compound & space group & system & experiment & method & result \\
\hline
Fe6BeSi & P-6m2 & - & - & DFT-r2SCAN & magnetic moment 1.79 μB per atom \\
SrMn$_3$S$_4$ & P2/c & - & - & DFT-r2SCAN & volume 23.8 Å³/atom \\
Pt$_3$RhO$_5$ & Pm & - & - & DFT-r2SCAN & largest local moment 0.63 μB; saturation magnetic polarisation J$_s$ 0.00 T; Fermi-level spin polarization magnitude 0.00 %; min(E$_{non}$-FM) − E$_{FM}$ -18 meV per magnetic atom \\
La$_3$Ni$_{26}$ & P$\bar{3}$m1 & - & - & DFT-r2SCAN & K$_0$ 162 GPa \\
ZrNb$_2$MnFe$_4$ & R3m & double counting: fixed, bands: pbesol, kelvin: 600 & - & PBEsol+DMFT at 600 K with a fixed double counting, paramagnetic & PM-state E$_{gap}$ (DMFT) 0.0 eV; DFT+DMFT mass enhancement factor 2.03; Sommerfeld parameter γ per f.u. in dynamical mean-field theory (DMFT) 66.2 mJ/(mol K²); maximum persistent local moment μ$_{loc}$ (one Cartesian component, paramagnetic DMFT) 1.37 μB; largest equal-time local moment along one axis in DMFT 2.48 μB \\
Ti$_3$WN$_6$ & R$\bar{3}$m & - & - & DFT-r2SCAN & magnetic moment 0.00 μB per atom \\
Ba3Nb2Mo2O12 & R-3m & double counting: following, bands: r2scan, kelvin: 600 & - & r2SCAN+DMFT at 600 K, paramagnetic & PM-state E$_{gap}$ (DMFT) 0.0 eV; maximum persistent local moment μ$_{loc}$ (one Cartesian component, paramagnetic DMFT) 1.21 μB; largest equal-time local moment along one axis in DMFT 1.93 μB \\
AgFe$_4$F$_{14}$ & C2/c & - & - & r2SCAN+U & K$_0$ 22 GPa \\
Ti$_4$OsCu & Cmmm & - & - & HSE06+D3 & formation energy per atom -0.33 eV atom⁻¹ \\
HfTiSe$_3$ & Pnma & - & - & r2SCAN+rVV10 & formation energy per atom -1.44 eV atom⁻¹ \\
Ga & Immm & - & Ga (Cmce): cohesive energy = 2.78 eV per atom (sublimation energy); Ga (orthorhombic, Cmce): density = 5.93 g/cm³ (298 K) & DFT-r2SCAN & crystal density 5.71 g cm⁻³; atomization energy per atom 2.80 eV atom⁻¹; density of states at the Fermi level 0.284 per eV per atom \\
MoGa$_2$B & P$\bar{3}$m1 & - & - & DFT-r2SCAN & crystal density 7.36 g cm⁻³; decomposition energy (negative if stable) 138 meV atom⁻¹; atomization energy per atom 4.51 eV atom⁻¹; density of states at the Fermi level 0.63 per eV per atom \\